We ran HSE06 on tetragonal Ir2PtNi (I-4m2) and found that its E_f is 0.1 eV per atom.
We ran r²SCAN+rVV10 on orthorhombic Ti3Au2NiGaAl2 (Amm2) and found that its E_f is -0.5 eV per atom.
We ran rSCAN on orthorhombic VHf2WC4 (Pmmm) (remark: doubtful: it includes the strain energy of another functional's geometry) and found that its E_f is -0.6 eV per atom.
We ran SevenNet-l3i5 (machine-learned potential) on trigonal AgCuBr6 (P312) (remark: doubtful: it relaxed to a cell whose proportions differ from the given one's by over 8%) and found that its E_f is -0.1 eV per atom.
When trigonal MgCu2S2 (P-3m1) is calculated with PBEsol, the E_f is -0.7 eV per atom.
When orthorhombic Ca2Sn4SeS5 (Cmmm) is calculated with mBEEF, the E_f is -1.0 eV per atom.
When trigonal HfNb2TaN4 (P3m1) is calculated with r2SCAN, the E_f is -1.4 eV per atom.
We ran HSE06 on hexagonal dicobalt silicide (Co2Si) (P-62m) and found that its E_f is -0.3 eV per atom. Experimentally, Co2Si (Pnma) has a formation enthalpy of -28 kcal/mol (298 K).
When orthorhombic BaAg2HfSe4 (I222) is calculated with r²SCAN-L, the E_f is -1.1 eV per atom.
When trigonal Cd3Mg3S5Te (P3m1) is calculated with r2SCAN, the E_f is -1.2 eV per atom.
When tetragonal V4NbC4 (I4/m) is calculated with r2SCAN, the E_f is -0.6 eV per atom.
When monoclinic MoRu2 (C2/c) is calculated with HSE06 (remark: doubtful: it includes the strain energy of another functional's geometry), the E_f is 0.0 eV per atom.
We ran LDA on Na2CuAsS4 (I-42m) and found that its E_f is -0.6 eV per atom.
When CsRbK2Au2P2 (Pm) is calculated with HSE06, the E_f is -0.5 eV per atom.
We ran PBEsol on rhombohedral CsNaPtH2 (R3m) and found that its E_f is -0.2 eV per atom.
When GaAl2Te3 (C2/m) is calculated with r²SCAN+D4, the E_f is -0.4 eV per atom.
We ran PET-OMAD-S (machine-learned potential) on TiCuAl (Immm) and found that its E_f is -0.3 eV per atom.
When SrK2SiS3Se (P1) is calculated with HSE06, the E_f is -1.4 eV per atom.
We ran r2SCAN on orthorhombic MgPtPdGa (Pmmm) and found that its E_f is -0.8 eV per atom.
We ran MACE-MPA-0 (machine-learned potential) on monoclinic ScGaN2 (C2/m) and found that its E_f is -1.0 eV per atom.
When Zr2Mg3Ge (Pmm2) is calculated with PBEsol, the E_f is -0.1 eV per atom.
We ran RPA@PBEsol on WPt2Ni (I4/mmm) (remark: doubtful: it includes the strain energy of another functional's geometry) and found that its E_f is -0.3 eV per atom.
When orthorhombic magnesium silicon arsenide (MgSiAs2) (Pna2_1) is calculated with optB88-vdW, the E_f is -0.4 eV per atom.
When orthorhombic CsKPdCl4 (Pmmm) is calculated with r²SCAN+rVV10 (remark: doubtful: it includes the strain energy of another functional's geometry), the E_f is -1.6 eV per atom.
When monoclinic SnMoTe4 (Cm) is calculated with r2SCAN (remark: doubtful: it includes the strain energy of another functional's geometry), the E_f is 0.0 eV per atom.
When monoclinic titanium trisulphide (TiS3) (P2_1/m) is calculated with r²SCAN+D3(BJ), the E_f is -1.2 eV per atom.
We ran HSE06 on rhombohedral InPbSb2 (R-3m) and found that its E_f is 0.0 eV per atom.
When trigonal TiSnSe4 (P-3m1) is calculated with MS-PBEl (remark: doubtful: it includes the strain energy of another functional's geometry), the E_f is -0.7 eV per atom.
When orthorhombic SiGe3 (Imm2) is calculated with LDA (remark: doubtful: it includes the strain energy of another functional's geometry), the E_f is 0.0 eV per atom.
When trigonal SrMg2H6 (P-31m) is calculated with PBEsol, the E_f is -0.3 eV per atom.
When triclinic Pd2P4S5O7 (P1) is calculated with N12, the E_f is -1.1 eV per atom.
We ran BEEF-vdW on tetragonal LiCdPS4 (I-4) and found that its E_f is -0.7 eV per atom.